Computed values

r²SCAN gives AgAl₄Ba₂Ge₃ [P4̄m2, tetragonal] an Im ε_inter at ħω = 0.5 eV of 71, an Im ε_inter at ħω = 0.75 eV of 31, an Im ε_inter at ħω = 1 eV of 28, an Im ε_inter at ħω = 1.25 eV of 26, an Im ε_inter at ħω = 1.5 eV of 27 and an Im ε_inter at ħω = 2 eV of 20.
r²SCAN gives AuCuN₂Ti₄ [P6̄m2, hexagonal] an Im ε_inter at ħω = 3 eV of 14 and an Im ε_inter at ħω = 5 eV of 9.1.
r²SCAN gives Ca₅Cu₃ [P4/mmm, tetragonal] an Im ε_inter at ħω = 0.5 eV of 38, an Im ε_inter at ħω = 0.75 eV of 20, an Im ε_inter at ħω = 1 eV of 16, an Im ε_inter at ħω = 1.25 eV of 13, an Im ε_inter at ħω = 1.5 eV of 10 and an Im ε_inter at ħω = 2 eV of 5.3.
r²SCAN gives BiPd₅ [Cmme, orthorhombic] an Im ε_inter at ħω = 0.5 eV of 93, an Im ε_inter at ħω = 0.75 eV of 68, an Im ε_inter at ħω = 1 eV of 52, an Im ε_inter at ħω = 1.25 eV of 41, an Im ε_inter at ħω = 1.5 eV of 32 and an Im ε_inter at ħω = 2 eV of 21.
r²SCAN predicts that Ba2Au5Al5 [Amm2] has an Im ε_inter at ħω = 0.5 eV of 49, an Im ε_inter at ħω = 0.75 eV of 45, an Im ε_inter at ħω = 1 eV of 33, an Im ε_inter at ħω = 1.25 eV of 29, an Im ε_inter at ħω = 1.5 eV of 28 and an Im ε_inter at ħω = 2 eV of 21.
r²SCAN predicts that CuGaNb [Amm2, orthorhombic] has an Im ε_inter at ħω = 3 eV of 15 and an Im ε_inter at ħω = 5 eV of 12.
r²SCAN gives Fe₂Si₂Yb [I4/mmm, tetragonal] an Im ε_inter at ħω = 3 eV of 10 and an Im ε_inter at ħω = 5 eV of 7.5.
r²SCAN predicts that Y3As2Se [Immm] has an Im ε_inter at ħω = 0.5 eV of 1.8, an Im ε_inter at ħω = 0.75 eV of 0.71, an Im ε_inter at ħω = 1 eV of 0.33, an Im ε_inter at ħω = 1.25 eV of 0.20, an Im ε_inter at ħω = 1.5 eV of 0.17 and an Im ε_inter at ħω = 2 eV of 3.4.